Calculated properties

Crystal, Case, Functional, Remark, Result
ferroelectric orthorhombic HfO2, interstitial F, HSE06, a lower state may be missing; the host's gap may be too narrow; this method missed its lab check, (-1/+1) thermodynamic transition level above the valence band edge 1.73 eV; (-1/+1) thermodynamic transition level below the conduction band edge 4.35 eV
clean InAs(110), "reaction Ga(CH3)3(g) → Ga(CH3)2* + CH3* (dissociative adsorption; Ga(CH3)2 goes to the As atom and CH3 to the In atom) at two bonded surface atoms (bare In and bare As), 1.57 nm² cell", transition-state theory on ωB97M-V//r2SCAN+rVV10, r2SCAN+rVV10 missed its lab check on barriers, "log10 of the reaction rate per free site in s⁻¹ from the gas at 1 Torr and 400 °C 3.8; log10 of the reaction rate per free site in s⁻¹ from the gas at 1 Torr and 550 °C 3.1; log10 of the reaction rate per free site in s⁻¹ from the gas at 1 Torr and 700 °C 2.6; log10 of the surface reaction rate constant in s⁻¹, starting from the adsorbed state, at 400 °C 9.8; log10 of the surface reaction rate constant in s⁻¹, starting from the adsorbed state, at 550 °C 10.3; log10 of the surface reaction rate constant in s⁻¹, starting from the adsorbed state, at 700 °C 10.7"